Calculated properties

Crystal & Symmetry & Functional & Result \\
\hline
NiMn$_{2}$Se$_{3}$ & P2$_{1}$/m & r2SCAN+rVV10 & largest spin moment within a sphere 4.14 μB \\
Ba2Zn15Al2 & R-3m & r2SCAN & unscreened plasma energy of free electrons 3.52 eV; least unscreened plasma energy over polarisations 3.30 eV; lowest plasmon 11.62 eV; plasmonic quality −ε1/ε2 at 633 nm 0.44; sunlight absorbed by an opaque piece 28 %; daylight through a 10 nm film 11 % \\
Ga2Se3 & I41md & r2SCAN+rVV10 & electron density of states mass 1.2 m_e; effective density of conduction states at 300 K 3.3e+19 per cm³; distance to the next conduction band 0.13 eV; hole mass 0.85 m_e; hole density of states mass 1.7 m_e; effective density of valence states at 300 K 5.6e+19 per cm³ \\
Mg$_{5}$Au$_{6}$Zn & Immm & r2SCAN & resistivity times mean free path along worst axis 11.7 ×10⁻¹⁶ Ω m² \\
Li2PbSiSe3S & Cm & r2SCAN & formation energy -0.97 eV per atom \\
Rb$_{2}$(NH$_{3}$)$_{2}$C$_{2}$ & C2/m & r2SCAN & distance to the next valence band 0.06 eV \\
Ti$_{3}$Nb$_{2}$C$_{4}$ & C2/m & r2SCAN & field gradient Vzz (Nb) -8.40 ×10²¹ V/m²; field gradient's asymmetry (Nb) 0.30; quadrupole coupling size (Nb) 65.0 MHz; highest NQR line (Nb) 10.8 MHz \\
face-centered cubic krypton & - & r2SCAN+rVV10 & mean Bader basin volume (Kr) 42.1 Å³ \\
ordered CoSb$_{0.5}$P$_{0.5}$ & Pmmn & r2SCAN & net magnetic moment 0.00 μB per atom \\
Chevrel-phase LaMo$_{6}$Se$_{8}$ & - & HSE06 & computed gap of one spin 1.47 eV \\
MgGaSn$_{2}$ & P4/mmm & r2SCAN & nearest neighbours (Ga–Sn) 3.14 Å; nearest neighbours (Mg–Sn) 3.17 Å \\
Nb$_{3}$Ni$_{2}$ & I4/mmm & r2SCAN & mean interband ε2 from 800 to 2500 nm 47 \\